Computed values

pristine rutile TiO₂(110), reaction Ti* + 2 Zn(CH3)2(g) → [2 Zn in Ti's place]* + Ti(CH3)4(g) at a top Ti atom (originally bonded to 5 O), 1.15 nm² cell
functional: rev-vdW-DF2//r2SCAN+rVV10
remark: not checked against measurements; sensitive to the slab's thickness
reaction energy of the conversion: 3.92 eV

zinc-blende SiGe, (Sn_Ge–V_Si) defect complex, an ordered alloy, charge 0, spin 1, about C3v symmetry, nucleus: Ge with 4 Si at 2.40 to 2.44 Å, 4.04 Å from the atom with the most spin, mean of 3 alike
functional: HSE06
remark: the ground state is unsure; probably depends on the cell's size
net spin on the atom (in its Voronoi cell): 0.020 electrons
net s spin on the atom (in its PAW sphere): 0.002 electrons
net p spin on the atom (in its PAW sphere): 0.012 electrons
net d spin on the atom (in its PAW sphere): 0.001 electrons

the reaction Ru(cymene)(chd)* + O* → Ru(cyclo[C(CH(CH3)2)CHCHC(CH2)CHCH])(chd)* + OH* on Ru(0001) precovered with 5.0 O per nm², 1.59 nm² cell, chd: 1,3-cyclohexadiene, cymene: p-cymene
functional: harmonic transition-state theory on rev-vdW-DF2
remark: this method missed its lab check on clean surfaces' barriers; may be too fast, as any rise to the separated fragments isn't counted
log10 of the forward rate constant in s⁻¹ (200 °C, per site at unit coverages): 0.4
log10 of the forward rate constant in s⁻¹ (300 °C, per site at unit coverages): 2.6
log10 of the forward rate constant in s⁻¹ (400 °C, per site at unit coverages): 4.1

NH₂/NH-terminated β-Si₃N₄(0001) with 6.0 NH₂ nm⁻² and 6.0 NH nm⁻², C atom (in a molecule with no bond to the surface; bonded to 2 H and 2 C) of intact adsorbed Si(nPr)(OMe)3, coverage 0.67 per nm²
functional: r2SCAN on r2SCAN+rVV10 geometries
Bader charge of C (ground state): 0.06 e
Bader charge of C (with the core hole, counting its charge): -1.07 e
adsorbate's gain of Bader electrons with the core hole (which overstates the charge transfer): 0.05

reaction Sc(Me-amd)Cp2* → ScCp2* + Me-amd* on Al/Sc-terminated Al3Sc(111) precovered with 10.3 Sc per nm², 2.03 nm² cell, Me-amd: N,N'-dimethylacetamidinate
functional: harmonic transition-state theory on optB88-vdW//rev-vdW-DF2
remark: the same calculation in rev-vdW-DF2 missed its lab check on clean surfaces' barriers; the barrier may be far too high, as the path may not begin at the reactant's lowest pose; may be too fast, as any rise to the separated fragments isn't counted
log10 of the reaction probability per collision from the gas (300 °C): 0.0

SiHCl2 adsorbed on Si-terminated CoSi2(111) precovered with 2.7 Me-amd per nm², 1.49 nm² cell, Me-amd: N,N'-dimethylacetamidinate
functional: RPBE//rev-vdW-DF2
remark: the same calculation in rev-vdW-DF2 missed its lab check on clean surfaces; the layer has a lower arrangement that the search missed
formation energy (against HCl(g), SiH4(g) and H2(g)): -1.18 eV

reaction Rh(EtCp)(chd)* → Rh(cyclo[CH2CHCHCHCHCH])(EtCp)* + H* on Rh(211) precovered with 7.3 CO per nm², 1.78 nm² cell, chd: 1,3-cyclohexadiene
functional: RPBE//rev-vdW-DF2
remark: the barrier may be far too high, as the path may not begin at the reactant's lowest pose; the barrier may be too low, as DFT didn't follow the whole path
energy of the transition state relative to the gas-phase reactant: 3.15 eV

hydroxylated m-HfO₂(1̄11) (2.3 terminal OH nm⁻², 2.3 bridging OH nm⁻²), reaction Ni(CO)4 → Ni(CO)3* + CO (neutral ligand's displacement), 1.31 nm² cell
functional: r2SCAN+rVV10
zero-point correction to the activation barrier (from the adsorbed state): -0.06 eV
zero-point correction to the transition-state energy (relative to the separated reactants): -0.03 eV
zero-point correction to the adsorption energy before reaction: 0.03 eV
zero-point correction to the reaction energy (from the separated reactants to the separated products): -0.06 eV

hydroxylated (0001) surface of α-Al₂O₃ at a bridging OH coverage of 15.3 nm⁻², band of the Ru-C stretch of C bonded to O and Ru (mixed with the skeletal bend at C bonded to O and Ru; skeletal bend at Ru bonded to six C and O; one mode per cell) at the reacting site after the step Ru(chd)(CO)3 → Ru(chd)(CO)2* + CO (chd = 1,3-cyclohexadiene), 1.4 nm² cell
functional: rev-vdW-DF2
remark: such values missed their lab check in r2SCAN+rVV10; the product may have lower forms
harmonic wavenumber: 496 cm-1

Al (Fm-3m), interstitial I, most stable site, I takes a site of Al and pushes that atom out, I next to 13 Al, host Al displaced off the lattice sites
functional: r²SCAN
shortest I-Al distance: 2.94 Å
distance of I from the nearest ideal Al site (a vacated one): 0.01 Å

tetragonal rutile tin dioxide, Ni_Sn defect, net spin 0 μB at charge 0 and 1 μB at charge -1, in a metastable form at charge -1
functional: HISS
remark: a lower electronic state was found; such values missed their lab check
emission width at 0 K (electron capture at charge 0): 0.57 eV

θ-TaN (P-6m2), Ni migration by the vacancy mechanism, path: the lowest for long-range travel within one plane, on Ta's site, paired with a vacancy of Ta
functional: PBEsol
remark: a rival form or path lies close; not checked against measurements
lowest principal value of the saddle's elastic dipole less the ground state's orientation average (positive if it expands the crystal): -9.2 eV
middle principal value of the saddle's elastic dipole less the ground state's orientation average (positive if it expands the crystal): 0.6 eV
highest principal value of the saddle's elastic dipole less the ground state's orientation average (positive if it expands the crystal): 15.2 eV

antipolar orthorhombic (Pbca) Hf0.5Zr0.5O2 with Ba on 3.12% of the cation sites and compensating vacancies on 1.56% of the O sites, clamped to the polar phase's (001) plane at -3% biaxial strain, in its own lowest orientation, one quasi-random Zr16Hf15BaO63 cell
functional: LDA
remark: not checked against measurements
energy relative to the polar Pca21 film: -87.3 meV per formula unit

the reaction Hf(CH3O)* → Hf* + CH3O* on Hf/N-terminated HfN(100)
functional: rev-vdW-DF2
Hf-O distance in the transition state (breaking bond): 3.36 Å
magnitude of the transition state's imaginary frequency (rigid slab): 101 cm-1
net Bader charge on the adsorbate in the transition state: -0.46 e
zero-point correction to the forward barrier: -0.03 eV

aqueous Si-Ge scission with HF₂⁻ as the etching species (Si(GeH₃)(OH)₂-GeH₃ cluster for SiGe), 1 further explicit water, etchant at 1 mol/L, associative path
functional: ωB97M-V/C-PCM//B3LYP-D4
remark: this method missed its lab check; the change with temperature is unreliable; with so few waters the barrier may be far off; ωB97M-V's barriers for Ge and SiGe are far above those from measured etch rates
log10 of the Eyring rate per bond in s⁻¹ (80 °C, 1 mol/L of etchant): 5.0

α-cristobalite SiO2(101) with 4.9 single silanols per nm², band of the O-H stretch of hydrogen-bonded OH bonded to Si (one mode per cell) at the reacting site before the step O-HfCl2(OH)* + H2O → O-HfCl(OH)2* + HCl (earlier: HfCl4 binds at O-H and loses Cl as HCl, then H2O replaces the grafted group's Cl with OH, releasing HCl), 1.6 nm² cell
functional: r2SCAN+rVV10
mean length of the stretching bonds: 0.979 Å
Cartesian force constant between the bond's two atoms (along the bond): 40.9 eV/Å²
hydrogen-bond length from H to O: 1.76 Å

wurtzite GaN with 8.33% of the anions replaced by P, stress-free, Ga48P4N44 cell
functional: LDA
remark: not checked against measurements
static permittivity perpendicular to c (at fixed strain): 10.40
static permittivity along c (at fixed strain): 11.74

wurtzite AlN with Sr on 4.17% of the cation sites and Si on 4.17% of the cation sites, stress-free, one quasi-random Al44Sr2Si2N48 cell, uniform polarization reversal through the layered hexagonal structure
functional: r2SCAN+rVV10
remark: this method missed its lab check; real films switch at far lower fields
intrinsic coercive field from the path's steepest slope (forward): 35.7 MV/cm
intrinsic coercive field from the path's steepest slope (backward): 36.5 MV/cm

gaseous YH(tBu)2, name: bis(tert-butyl)hydridoyttrium
functional: ωB97X-D3(BJ)
Y-H distance (center to ligand): 2.027 Å
Y-C distance (center to ligand): 2.309 Å
C-Y-C angle: 120 degrees
smallest C-Y-H angle: 118 degrees
largest C-Y-H angle: 119 degrees

the reaction ZrI4* + AlCl2* → AlCl2I* + ZrI3* on Al-terminated D023-ZrAl3(110)
functional: harmonic transition-state theory on r2SCAN+rVV10//rev-vdW-DF2
remark: the same calculation in rev-vdW-DF2 missed its lab check on barriers
log10 of the forward rate constant in s⁻¹ (200 °C, per site at unit coverages): 7.9
log10 of the forward rate constant in s⁻¹ (300 °C, per site at unit coverages): 8.7
log10 of the forward rate constant in s⁻¹ (400 °C, per site at unit coverages): 9.2
log10 of the backward rate constant in s⁻¹ (300 °C, per site at unit coverages): 10.2

a (110) superlattice of perovskite SrTiO3 and SrZrO3, 3 and 1 cation planes in turn, stress-free, space group P21
functional: PBEsol
remark: not checked against measurements
lowest zone-center optical phonon (80-atom cell, no LO-TO splitting): 37 cm-1
highest zone-center optical phonon (80-atom cell, no LO-TO splitting): 834 cm-1

H-covered AlN(0001̄), reaction GaCl(g) + H* → GaHCl* (insertion in a surface bond) at a surface N atom, H on three top atoms in four, 1.00 nm² cell
functional: transition-state theory on RPBE//r2SCAN+rVV10
remark: not checked against measurements
log10 of the rate of crossing the barrier in s⁻¹ (from the gas at 1 Torr, per free site, 1100 °C): -1.2
log10 of the rate of crossing the barrier in s⁻¹ (from the gas at 1 Torr, per free site, 1350 °C): -0.5
log10 of the rate of crossing the barrier in s⁻¹ (from the gas at 1 Torr, per free site, 1600 °C): 0.0
log10 of the rate constant of crossing the barrier in s⁻¹ (from the adsorbed state, 1100 °C): 7.0
log10 of the rate constant of crossing the barrier in s⁻¹ (from the adsorbed state, 1350 °C): 8.0
log10 of the rate constant of crossing the barrier in s⁻¹ (from the adsorbed state, 1600 °C): 8.6

tetragonal STO, Ru_Ti defect, charge +2, spin 1, about C1 symmetry, nucleus: Sr with 12 O at 2.65 to 2.86 Å, 3.4 Å from the atom with the most spin
functional: r2SCAN on HSE06 geometries
remark: some of the distortion may be the host's own; the isotropic part lacks core polarization
isotropic ⁸⁷Sr hyperfine coupling a: -1.24 MHz
axial ⁸⁷Sr hyperfine coupling b (A∥ = a + 2b): -0.19 MHz

reaction AlH2(iPr-amd)* → AlH2* + iPr-amd* on Al/Cu-terminated θ-CuAl2(101), iPr-amd: N,N'-diisopropylacetamidinate
functional: harmonic transition-state theory on RPBE//rev-vdW-DF2
log10 of the backward rate constant in s⁻¹ (300 °C, per site at unit coverages): 3.3
log10 of the reaction probability per collision from the gas (300 °C): -19.6